Compound; Symmetry; Case; lab value; Method; WF [eV]
Nd2Rh3Al9 (310) surface; No. 63; -; -; PBEsol; 3.50
Ba4LaO5 (130) surface; No. 79; -; -; r²SCAN+rVV10; 2.78
Zr2PtSi2 (121) surface; No. 71; -; -; r2SCAN; 4.18
ThSi2; P6/mmm; (11-20) surface; -; r2SCAN; 3.70
Pr2Rh2Cu (112) surface; No. 64; -; -; PBEsol; 3.56
HfPtAu (111) surface; No. 129; -; -; r2SCAN; 4.05
AlB2-type manganese diboride (11-23) surface; No. 191; -; MnB2 (P6/mmm): work function 4.14 eV (probably effective work function, thermionic emission); r2SCAN; 4.70
In5Bi3 (100) surface; No. 140; -; -; r²SCAN+rVV10; 4.15
MgZr3Zn4 (101) surface; No. 139; -; -; r2SCAN; 3.87
Mo4Ru; R-3m; (01-12) surface; -; r2SCAN; 3.97
Hg8Bi (010) surface; No. 2; -; -; r²SCAN+rVV10; 4.30
Nb3Rh7 (111) surface; No. 65; -; -; r2SCAN; 4.12